DFT results

Within r2SCAN+rVV10, the point defect V_{Te}[0] (site 2 of 2) in LaCu2BiO2Te2 (P4mm, #99) (32-atom host supercell, chemical potentials taken from the elemental phases) (remark: doubtful: it includes the strain energy of another functional's geometry) is found to have a ΔEf of 2.94 eV. Within r²SCAN, the point defect V_{Ga}[0] in Nb3GaC (Cmcm, #63) (30-atom host supercell, chemical potentials taken from the elemental phases) is found to have a ΔEf of 3.26 eV. The point defect V_{Co}[0] in CoAgCu4 (P4mm, #99) (54-atom host supercell, chemical potentials taken from the elemental phases) was studied in r2SCAN+rVV10 (remark: doubtful: it includes the strain energy of another functional's geometry), where its ΔEf equals 0.94 eV. A neutral Nb vacancy in Mg4AlNbO8 (F-43m) (56-atom cell, from the pure elements) was studied in rev-vdW-DF2 (remark: doubtful: it includes the strain energy of another functional's geometry), where its ΔEf equals 17.43 eV. Within SevenNet-l3i5 (machine-learned potential), a neutral O vacancy in Al2CO (P-4m2) (32-atom cell, from the pure elements) is found to have a ΔEf of 6.42 eV. Within PBEsol, the point defect N_{i}[0] in La2PtGa (P2_1/m, #11) (32-atom host supercell, chemical potentials taken from the elemental phases) is found to have a ΔEf of -1.55 eV. The point defect V_{W}[0] in WPt6Zn (P4/mmm, #123) (32-atom host supercell, chemical potentials taken from the elemental phases) was studied in PET-OMat-S (machine-learned potential), where its ΔEf equals 1.11 eV. Within r²SCAN, the point defect Ti_{Au}[0] in TiAu2Sn (P4/mmm, #123) (32-atom host supercell, chemical potentials taken from the elemental phases) is found to have a ΔEf of -0.50 eV. A neutral He interstitial in Mn3Ir4Ga (Pmmm) (32-atom cell, from the pure elements) was studied in r²SCAN (remark: doubtful: it includes the strain energy of another functional's geometry), where its ΔEf equals 5.47 eV. Within PBEsol, the point defect V_{S}[0] (next to 1 Cu, 2 Sc and 1 Sn) in ScCuSnS3 (Cmc2_1, #36) (36-atom host supercell, chemical potentials taken from the elemental phases) is found to have a ΔEf of 2.91 eV. Within PBEsol, a neutral H interstitial in Ta5MoN6 (P31m) (36-atom cell, from the pure elements) is found to have a ΔEf of 0.92 eV. Within r²SCAN, a neutral O interstitial in Y3Sc2In2N7 (Imm2) (28-atom cell, from the pure elements) is found to have a ΔEf of -0.07 eV.